Computed values

* reaction Ru(EtCp)2* → Ru(cyclo[C(CHCH3)CHCHCHCH])(EtCp)* + H* on Ru(0001) precovered with 5.0 H per nm², slab cell with a surface area of 1.59 nm²: rev-vdW-DF2 (remark: the search may have missed a lower arrangement of the layer) C-H separation at the saddle point for the dissociating bond 1.45 Å, absolute value of the transition-state imaginary frequency, frozen slab 857 cm^-1, transition-state net Bader charge of the adsorbate -0.04 e, zero-point energy contribution to the forward activation barrier -0.15 eV
* the reaction cyclo[CCCHCHCHCH]* + O* → cyclo[CCCCHCHCH]* + OH* on Mo(321): rev-vdW-DF2 (remark: the barrier may be too low, as DFT didn't follow the whole path) C-H separation at the saddle point for the dissociating bond 1.67 Å, length of the forming H-O bond in the transition state 1.09 Å, absolute value of the transition-state imaginary frequency, frozen slab 406 cm^-1, transition-state net Bader charge of the adsorbate -2.56 e, zero-point energy contribution to the forward activation barrier -0.13 eV
* the reaction CHNH* → CNH* + H* on Si-terminated TaSi2(10-12): rev-vdW-DF2 (remark: the surface itself rearranges) C-H separation at the saddle point for the dissociating bond 1.67 Å, absolute value of the transition-state imaginary frequency, frozen slab 914 cm^-1, transition-state net Bader charge of the adsorbate -1.45 e, zero-point energy contribution to the forward activation barrier -0.17 eV
* dissociation of adsorbed CHOH into adsorbed COH and an adsorbed H atom on Si-terminated MnP-type RhSi(011) (axes b < a < c): rev-vdW-DF2 C-H separation at the saddle point for the dissociating bond 1.59 Å, absolute value of the transition-state imaginary frequency, frozen slab 754 cm^-1, transition-state net Bader charge of the adsorbate -0.77 e, zero-point energy contribution to the forward activation barrier -0.16 eV
* CH3C* + O* → CH2C* + OH* on Pt(111): rev-vdW-DF2 C-H separation at the saddle point for the dissociating bond 1.51 Å, length of the forming H-O bond in the transition state 1.17 Å, absolute value of the transition-state imaginary frequency, frozen slab 1261 cm^-1, transition-state net Bader charge of the adsorbate -0.64 e, zero-point energy contribution to the forward activation barrier -0.17 eV
* reaction Cu(dmap)2* → Cu(CH3N(CH3)CH2C(CH3)O)(dmap)* + H* on Al-terminated θ-CuAl2(001) precovered with 1.1 dmap per nm², 1.83 nm² cell, dmap: 1-dimethylamino-2-propoxide: rev-vdW-DF2 (remark: the surface itself rearranges) C-H separation at the saddle point for the dissociating bond 2.04 Å, absolute value of the transition-state imaginary frequency, frozen slab 484 cm^-1, transition-state net Bader charge of the adsorbate -2.72 e, zero-point energy contribution to the forward activation barrier -0.25 eV
* CHCCHC* + O* → CCHCC* + OH* on Co(0001): rev-vdW-DF2 C-H separation at the saddle point for the dissociating bond 1.43 Å, length of the forming H-O bond in the transition state 1.25 Å, absolute value of the transition-state imaginary frequency, frozen slab 1630 cm^-1, transition-state net Bader charge of the adsorbate -1.88 e, zero-point energy contribution to the forward activation barrier -0.15 eV
* reaction (Cp)* → cyclo[CCHCHCHCH]* + H* on Rh(111) precovered with 9.9 O per nm², slab cell with a surface area of 1.01 nm²: rev-vdW-DF2 (remark: the layer rearranges into a higher form than its reference, and a lower one may exist; the search may have missed a lower arrangement of the layer) C-H separation at the saddle point for the dissociating bond 1.81 Å, absolute value of the transition-state imaginary frequency, frozen slab 554 cm^-1, transition-state net Bader charge of the adsorbate 0.03 e, zero-point energy contribution to the forward activation barrier -0.19 eV
* the reaction Ni(CH2CHCH2)2* + O* → Ni(CH2CHCH2)(CH2CHCH)* + OH* on Ni(111): rev-vdW-DF2 C-H separation at the saddle point for the dissociating bond 1.44 Å, length of the forming H-O bond in the transition state 1.27 Å, absolute value of the transition-state imaginary frequency, frozen slab 1553 cm^-1, transition-state net Bader charge of the adsorbate -1.16 e, zero-point energy contribution to the forward activation barrier -0.16 eV
* H-transfer step from adsorbed C2H4 to the Ir(211) surface, C2H4* → CH2CH* + H*: rev-vdW-DF2 C-H separation at the saddle point for the dissociating bond 1.53 Å, absolute value of the transition-state imaginary frequency, frozen slab 781 cm^-1, transition-state net Bader charge of the adsorbate -0.13 e, zero-point energy contribution to the forward activation barrier -0.11 eV
* the reaction CH3CHCH* → CH2CHCH* + H* on Cu(111): rev-vdW-DF2 C-H separation at the saddle point for the dissociating bond 1.72 Å, absolute value of the transition-state imaginary frequency, frozen slab 920 cm^-1, transition-state net Bader charge of the adsorbate -0.55 e, zero-point energy contribution to the forward activation barrier -0.19 eV
* surface step cyclo[C(CH2CH3)CH2CH2CH2CH2]* → cyclo[C(CH2CH3)CH2CH2CH2CH]* + H* on the Ni-terminated δ-Ni2Si(100) surface, axes b < a < c: rev-vdW-DF2 C-H separation at the saddle point for the dissociating bond 1.40 Å, absolute value of the transition-state imaginary frequency, frozen slab 520 cm^-1, transition-state net Bader charge of the adsorbate -0.09 e, zero-point energy contribution to the forward activation barrier -0.08 eV
* the reaction CHCHCHC* → CHCHCC* + H* on Al-terminated Al3Ti(110): rev-vdW-DF2 C-H separation at the saddle point for the dissociating bond 1.52 Å, absolute value of the transition-state imaginary frequency, frozen slab 815 cm^-1, transition-state net Bader charge of the adsorbate -3.37 e, zero-point energy contribution to the forward activation barrier -0.17 eV
* dissociation of CH4* into CH3* and H* on Si-terminated hexagonal MoSi2(10-11): rev-vdW-DF2 C-H separation at the saddle point for the dissociating bond 1.56 Å, absolute value of the transition-state imaginary frequency, frozen slab 813 cm^-1, transition-state net Bader charge of the adsorbate -0.43 e, zero-point energy contribution to the forward activation barrier -0.12 eV
* the reaction CH3CH* → CH2CH* + H* on Si-terminated NbSi2(10-12): rev-vdW-DF2 C-H separation at the saddle point for the dissociating bond 1.59 Å, absolute value of the transition-state imaginary frequency, frozen slab 810 cm^-1, transition-state net Bader charge of the adsorbate -1.12 e, zero-point energy contribution to the forward activation barrier -0.13 eV
* reaction Ru(Me-amd)2* → Ru(CH3NC(CH3)NCH2)(Me-amd)* + H* on Al-terminated RuAl(100), Me-amd: N,N'-dimethylacetamidinate: rev-vdW-DF2 (remark: the barrier may be too low, as DFT didn't follow the whole path) C-H separation at the saddle point for the dissociating bond 1.95 Å, absolute value of the transition-state imaginary frequency, frozen slab 157 cm^-1, transition-state net Bader charge of the adsorbate -3.08 e, zero-point energy contribution to the forward activation barrier -0.16 eV